| formula | symmetry | system | theory | remark | result |
|---|---|---|---|---|---|
| Zr-Pt-Pd compound ZrPtPd2 | P4/mmm, no. 123 | - | HISS | doubtful: the average over energy may be far from the value at the Fermi level itself, and can even change the other way | density of states within about 0.4 eV of the Fermi level 0.296 states/eV per atom |
| Ti-Nb-Zn compound Ti2NbZn | P4/mmm, no. 123 | vanadium incorporated on the Nb sublattice, 1-in-8 replacement | DFT (PBEsol) | - | substitution energy 0.28 eV |
| Ba2MgS2I2 | I4/mmm, no. 139 | - | DFT (PBEsol) | - | mean electron effective mass 0.48 electron masses |
| copper manganese selenide (Cu4MnSe4) | I-42m, no. 121 | (001) facet, 11.1 Å slab | optPBE-vdW | - | work function 4.67 eV |